Simulation summary

r²SCAN+rVV10 run on cerium-doped tetragonal HfO2 (P42/nmc) at 12.5% cation substitution, dopants stacked in consecutive adjacent cation planes normal to the polar structure's c axis, fully relaxed Hf28Ce4O64 supercell (remark: the tetragonal cell is distorted, and is tetragonal only on average) finished: mean Ce charge state from Bader partitioning, positive for electron loss = 2.41 e, mean Hf charge state from Bader partitioning, positive for electron loss = 2.73 e, mean O charge state from Bader partitioning, positive for electron loss = -1.35 e